Simulation summary

1. orthorhombic CaO$_{5}$Ti$_{2}$ in Pnma, orthorhombic, without spin polarization: r2SCAN meta-GGA computed smallest direct gap 3.16 eV
2. tetragonal MgCN$_{2}$ (magnesium carbodiimide) in I$\bar{4}$2d, tetragonal: r²SCAN+rVV10 bulk modulus 60 GPa
3. orthorhombic F$_{4}$SrV in Cmc2$_{1}$, orthorhombic: r²SCAN+U bulk modulus 69 GPa
4. NiGaTe2 in P3m1: PET-MAD, harmonic, on a structure that the potential relaxed and DFT didn't lowest Γ-point optical phonon frequency from a machine-learned potential (negative if imaginary) 58 cm^-1, highest Γ-point phonon frequency without LO-TO splitting (machine-learning potential) 224 cm^-1, MLIP-predicted frequency of the softest cell-doubling mode (negative for an unstable mode) 16 cm^-1, imaginary soft-mode frequency from an ML potential (most negative value, 0 if none) 0 cm^-1, MLIP maximum phonon frequency 246 cm^-1, mean phonon frequency ⟨ω⟩ (MLIP) 133 cm^-1
5. orthorhombic HBO$_{2}$ (metaboric acid) in Pca2$_{1}$, orthorhombic, (210) slab: r²SCAN+rVV10 ionization potential 8.54 eV
6. monoclinic FeInMg$_{3}$N$_{4}$ in Cc, monoclinic: r2SCAN meta-GGA maximum atomic magnetic moment μ$_{max}$ 3.32 μB, saturation magnetization 0.00 T
7. rhombohedral IrO$_{3}$V in R3c, rhombohedral: r²SCAN+U computed smallest direct gap 1.08 eV
8. rhombohedral Cu$_{2}$HfNb in R3m, rhombohedral: r2SCAN meta-GGA atomic volume 15.5 Å³/atom
9. hexagonal As$_{2}$Rh$_{5}$ in P6$_{3}$/mmc, hexagonal: r²SCAN+rVV10 net magnetization 0.00 μB per atom
10. tetragonal Al$_{3}$FeIr$_{4}$ in P4/mmm, tetragonal: r2SCAN meta-GGA mass density 13.98 g/cc, decomposition energy ΔE$_{d}$ (compound minus competing phases) 9 meV per atom, cohesive energy 6.32 eV/atom, N(E$_{F}$) 0.20 per eV per atom
11. Sr2Y2Se5 in Cmcm: r2SCAN meta-GGA atomic volume 29.0 Å³/atom
12. BiRuO4 in Pna21: r²SCAN+rVV10 net magnetization 0.00 μB per atom
13. cubic pyrochlore thulium digermanate: HSE06 hybrid DFT (remark: 4f levels left out) computed smallest direct gap 5.49 eV, computed E$_{gap}$ with SO coupling 5.39 eV
14. triclinic C$_{28}$H$_{2}$O$_{10}$N$_{28}$S$_{4}$ in P$\bar{1}$, triclinic: G₀W₀@r²SCAN, before the exciton computed E$_{g}$ (G0W0, no excitonic correction) 4.70 eV
15. cubic Co$_{6}$PdPt in Fm$\bar{3}$m, cubic: r2SCAN meta-GGA bulk modulus 204 GPa
16. trigonal Pb$_{3}$(PO$_{4}$)$_{2}$ (lead orthophosphate) in P3, trigonal: r²SCANh E$_{form}$ -2.06 eV/atom; vs experiment: Pb3(PO4)2 (C2/c): formation enthalpy -620.3 kcal/mol (single crystal, 298 K)